Computed values

crystal, symmetry, functional, field gradient Vzz (Ag) [×10²¹ V/m²], field gradient's asymmetry (Ag), field gradient Vzz (Pb) [×10²¹ V/m²], field gradient's asymmetry (Pb)
AgPb₂Cl₆, "P4₂/mnm, #136", r2SCAN+rVV10, -5.64, 0.14, 6.90, 0.44